GaNbO48Si22 in No. 1 was studied in r2SCAN+rVV10, where its modulus of elasticity in shear equals 38 GPa and its E-modulus equals 87 GPa. Within r²SCAN, Co3Cu2Pt in No. 164 is found to have a modulus of elasticity in shear of 80 GPa and an E-modulus of 213 GPa. Within r²SCAN, Ca3MoO6 in No. 146 is found to have a modulus of elasticity in shear of 55 GPa and an E-modulus of 142 GPa. In3Ir in No. 63 was studied in r²SCAN, where its modulus of elasticity in shear equals 32 GPa and its E-modulus equals 87 GPa. Within r²SCAN, O3Sr in No. 41 is found to have a modulus of elasticity in shear of 20 GPa and an E-modulus of 54 GPa. Within r²SCAN, CdPd5 in No. 12 is found to have a modulus of elasticity in shear of 44 GPa and an E-modulus of 122 GPa. Al4Ni3O9 in No. 12 was studied in r²SCAN, where its modulus of elasticity in shear equals 109 GPa and its E-modulus equals 278 GPa. Within r²SCAN, NNbOSr in No. 186 is found to have a modulus of elasticity in shear of 119 GPa and an E-modulus of 295 GPa. BaO in No. 194 was studied in r2SCAN+rVV10, where its modulus of elasticity in shear equals 32 GPa and its E-modulus equals 84 GPa. Experimentally, BaO (Fm-3m) has a shear modulus of 36 GPa (298 K). Co2SeS3 in P212121 was studied in r²SCAN, where its modulus of elasticity in shear equals 60 GPa and its E-modulus equals 151 GPa. Within r²SCAN, LiAuGa2O4 in P-3m1 is found to have a modulus of elasticity in shear of 67 GPa and an E-modulus of 177 GPa. Within r²SCAN, NaO3W in No. 167 is found to have a modulus of elasticity in shear of 96 GPa and an E-modulus of 239 GPa. HfSe4Sr2 in No. 55 was studied in r2SCAN+rVV10, where its modulus of elasticity in shear equals 27 GPa and its E-modulus equals 70 GPa. Within r²SCAN, LaNiSi in No. 109 is found to have a modulus of elasticity in shear of 34 GPa and an E-modulus of 91 GPa. CsAgCdS2 in Cccm was studied in r2SCAN+rVV10, where its modulus of elasticity in shear equals 12 GPa and its E-modulus equals 30 GPa. Within r²SCAN, TiVP4 in Cm is found to have a modulus of elasticity in shear of 93 GPa and an E-modulus of 229 GPa. AlLa2O6Rh in No. 26 was studied in r²SCAN, where its modulus of elasticity in shear equals 92 GPa and its E-modulus equals 238 GPa. Within r2SCAN+D4, HLi2O4V in No. 4 is found to have a modulus of elasticity in shear of 23 GPa and an E-modulus of 62 GPa. Within r²SCAN, AsHf2Si3 in No. 63 is found to have a modulus of elasticity in shear of 95 GPa and an E-modulus of 231 GPa. Co8Li3Nb5Si8Ti3 in No. 38 was studied in r²SCAN, where its modulus of elasticity in shear equals 116 GPa and its E-modulus equals 289 GPa. Within r²SCAN, Sr2Dy2Cu4Mg2S9 in C2/m is found to have a modulus of elasticity in shear of 31 GPa and an E-modulus of 80 GPa. Within r²SCAN, MoO8RuSr2 in No. 82 is found to have a modulus of elasticity in shear of 31 GPa and an E-modulus of 82 GPa. Within r2SCAN+U, AlO8Ti3 in No. 12 is found to have a modulus of elasticity in shear of 63 GPa and an E-modulus of 170 GPa. Within r2SCAN+rVV10, Mg3Zn12AlOF31 in Cm is found to have a modulus of elasticity in shear of 39 GPa and an E-modulus of 105 GPa.